First-principles data

compound; symmetry; functional; remark; energy of mixing from ScCr5 and ScW5 in the C2/m structure [meV/atom]
ScCr3W2; Cm; r2SCAN; doubtful; 53.17